compound; symmetry; method; result
tetragonal Pd3Ag4Bi; I4/mmm, #139; r²SCAN; "shortest Pd–Ag distance 2.81 angstrom; shortest Pd–Bi distance 2.89 angstrom"
monoclinic La4Pd5Cu2; P2/m, #10; r²SCAN; "distance between nearest copper atoms 2.39 angstrom; shortest Pd–Cu distance 2.59 angstrom; distance between nearest palladium atoms 2.86 angstrom; shortest La–Pd distance 2.94 angstrom"
tetragonal MnRhCu2; P4/mmm, #123; r²SCAN; "distance between nearest copper atoms 2.58 angstrom; shortest Mn–Rh distance 2.58 angstrom"
Cs3RbF; P21/c; r2SCAN+rVV10; "shortest Cs–F distance 2.76 angstrom; distance between nearest rubidium atoms 5.18 angstrom"
monoclinic Li4CrTi3S8; Cm, #8; r²SCAN; "shortest Cr–S distance 2.41 angstrom; shortest Ti–S distance 2.42 angstrom; shortest Li–S distance 2.52 angstrom"
monoclinic NaPb2CrCl8; P2/m, #10; r2SCAN+U+rVV10; "shortest Cr–Cl distance 2.36 angstrom; shortest Na–Cl distance 2.76 angstrom; shortest Pb–Cl distance 2.77 angstrom"
rhombohedral MgCr4O8; R-3m, #166; r2SCAN+U; "shortest Cr–O distance 1.90 angstrom; shortest Mg–O distance 1.94 angstrom"
hexagonal InGaSe3; P61, #169; r2SCAN+rVV10; "shortest Ga–Se distance 2.38 angstrom; shortest In–Se distance 2.61 angstrom"
SrEuNiO2Br2; I4mm; r2SCAN+U; "shortest Ni–O distance 2.03 angstrom; shortest Eu–O distance 2.55 angstrom; shortest Sr–O distance 2.61 angstrom; shortest Ni–Br distance 2.89 angstrom"
ErPt3Al5; Pnma; r²SCAN; "shortest Pt–Al distance 2.47 angstrom; shortest Er–Pt distance 3.15 angstrom"
rhombohedral LiPb2InI6; R3, #146; r2SCAN+rVV10; "shortest Li–I distance 3.02 angstrom; shortest Pb–I distance 3.18 angstrom; shortest In–I distance 3.32 angstrom"
monoclinic Fe3Rh2Ir4; C2/m, #12; r²SCAN; "distance between nearest iron atoms 2.61 angstrom; shortest Fe–Ir distance 2.62 angstrom; distance between nearest iridium atoms 2.63 angstrom; shortest Fe–Rh distance 2.64 angstrom"
triclinic V13Mo2; P-1, #2; r²SCAN; "shortest V–Mo distance 2.54 angstrom; distance between nearest vanadium atoms 2.55 angstrom"
hexagonal LaMg3Zn3; P63/m, #176; r²SCAN; "shortest Mg–Zn distance 2.74 angstrom; shortest La–Zn distance 3.08 angstrom"
orthorhombic Cu2OF2; Fddd, #70; r²SCAN; "shortest Cu–O distance 1.89 angstrom; shortest Cu–F distance 1.93 angstrom"
TiV6Mn2; C2/m; r²SCAN; "shortest V–Mn distance 2.43 angstrom; shortest Ti–Mn distance 2.56 angstrom"
tetragonal Ba3Am2O7; I4/mmm, #139; r²SCAN; "shortest Am–O distance 2.19 angstrom; shortest Ba–O distance 2.54 angstrom"
cubic NiPaF6; Fm-3m, #225; r2SCAN+U; "shortest Ni–F distance 2.00 angstrom; shortest Pa–F distance 2.20 angstrom"
monoclinic C10H16Cl3N5Os; C2/c, #15; r2SCAN+rVV10; "shortest N–H distance 1.01 angstrom; shortest C–H distance 1.08 angstrom; shortest C–N distance 1.34 angstrom; shortest Os–N distance 1.64 angstrom; shortest Os–Cl distance 2.37 angstrom"
tetragonal Ac2CuAlO6; P4/mmm, #123; r²SCAN; "shortest Al–O distance 1.90 angstrom; shortest Cu–O distance 1.95 angstrom; shortest Ac–O distance 2.74 angstrom"
EuGeF6; Fm-3m; r²SCAN; "shortest Ge–F distance 1.80 angstrom; shortest Eu–F distance 2.41 angstrom"
tetragonal Yb5Rh4Ge10; P4/mbm, #127; r²SCAN; "shortest Rh–Ge distance 2.44 angstrom; distance between nearest germanium atoms 2.46 angstrom; shortest Yb–Ge distance 2.91 angstrom"
hexagonal PuAgGa; P-6m2, #187; r²SCAN; "shortest Ag–Ga distance 2.78 angstrom; distance between nearest plutonium atoms 3.07 angstrom"
monoclinic C8H11N3O4; P21, #4; r2SCAN+rVV10; "shortest H–N distance 1.01 angstrom; shortest H–O distance 1.06 angstrom; shortest C–H distance 1.08 angstrom; shortest C–O distance 1.23 angstrom; shortest C–N distance 1.34 angstrom"
Mg2Ni4Ga3; Cmce; r²SCAN; "shortest Ni–Ga distance 2.36 angstrom; shortest Mg–Ni distance 2.71 angstrom"
K3NaV2O7; C2/m; r²SCAN; "shortest V–O distance 1.68 angstrom; shortest Na–O distance 2.32 angstrom; shortest K–O distance 2.64 angstrom"
hexagonal V4SiC2S; P-6m2, #187; r²SCAN; "shortest V–C distance 2.04 angstrom; shortest V–S distance 2.41 angstrom; shortest V–Si distance 2.53 angstrom"
hexagonal LiErGe; P-62m, #189; r²SCAN; "shortest Li–Ge distance 2.66 angstrom; shortest Er–Ge distance 2.96 angstrom"
orthorhombic Mo2NiIr; Pmm2, #25; r²SCAN; "shortest Mo–Ni distance 2.65 angstrom; shortest Mo–Ir distance 2.66 angstrom"
tetragonal Tl3Cu2Br4Cl2; I4/mmm, #139; r2SCAN+rVV10; "shortest Cu–Cl distance 2.36 angstrom; shortest Cu–Br distance 2.51 angstrom; shortest Tl–Cl distance 3.06 angstrom; shortest Tl–Br distance 3.34 angstrom"
MgZrCu2; P63/mmc; r²SCAN; "distance between nearest copper atoms 2.49 angstrom; shortest Mg–Cu distance 2.64 angstrom; shortest Zr–Cu distance 2.66 angstrom"
monoclinic CaTiO(PO4); C2/c, #15; r2SCAN+U; "shortest P–O distance 1.54 angstrom; shortest Ti–O distance 1.88 angstrom; shortest Ca–O distance 2.22 angstrom"